DFT results

formula, symmetry, functional, remark, result
monoclinic Ag2 Mg1 S4 Si1(011) slab, Pc, r²SCAN+rVV10, -, specific surface energy 0.51 J/m2
orthorhombic perovskite YScO₃, -, "r²SCAN, harmonic", -, "r2SCAN frequency of the lowest optical mode at Γ (negative values denote imaginary frequencies) 96 cm-1; highest Γ-point phonon frequency without LO-TO splitting (r2SCAN) 667 cm-1; minimum r2SCAN phonon frequency at cell-doubling zone-boundary points (negative if imaginary) 43 cm-1; r2SCAN imaginary soft-mode frequency (most negative value, 0 if none) 0 cm-1; r²SCAN maximum phonon frequency ω_max 705 cm-1; ⟨ω_ph⟩ (r2SCAN) 340 cm-1"
Sc3Rh4Zn, R-3m, r²SCAN, -, bulk modulus K 157 GPa
monoclinic Lu2 Mn1 O6 Ti1, P2₁/c, r²SCAN+U, -, atomic volume 11.4 Å³ per atom
tetragonal Ca1 O5 Sr4, I4/m, PBE0, -, high-frequency relative permittivity 3.35; lowest optical phonon frequency at Γ 129 cm-1; highest zone-centre phonon wavenumber with the longitudinal-optical (LO) correction 498 cm-1
monoclinic Ga1 O3 Sc1, C2/m, r²SCAN0, -, calculated electronic band gap 6.60 eV
tetragonal Ga5 Ti4 Zn1, P4/m, r²SCAN, -, magnetic moment per atom 0.00 μB per atom
chalcopyrite CuGaTe₂, -, harmonic phonons in HSE06 (as a correction to r²SCAN's), -, rms vibrational amplitude of tellurium along a single axis at 298 K with the HSE06 hybrid functional 0.1001 Å; average vibrational frequency of Te (HSE06) 118 cm-1
orthorhombic Cd1 S1 Se4 Zn4(010) slab, Imm2, r²SCAN+rVV10, -, specific surface energy 0.54 J/m2
orthorhombic B4 Ba1 O7, Pnma, r²SCAN, -, shear modulus G 127 GPa; Young's modulus (Y) 307 GPa
monoclinic As3 Mg2 P1 Si2, C2, HSEsol, -, static dielectric constant ε_0 10.4
YPdGa, Pnma, "r²SCAN, for the best-conducting or the mean polarisation", above a zero of ε1 at 2.45 eV that is too damped to count, lowest plasmon energy ħω_p (highest-conductivity or averaged polarization) 13.25 eV